Simulation summary

1. monoclinic HfO2 in P21/c, interstitial Au, charge +2, spin 1/2, about Ci symmetry, nucleus: Hf with 7 O at 2.04 to 2.22 Å, 2.99 Å from the atom with the most spin, mean of 2 alike: r2SCAN on HSE06 geometries (remark: hardly checked against measurements for such a metal; this charge is never the stable one; the isotropic part lacks core polarization) Hf-177 isotropic HFCC -5.71 MHz, axial part (A∥ − A_iso)/2 of the ¹⁷⁷Hf hyperfine tensor -0.24 MHz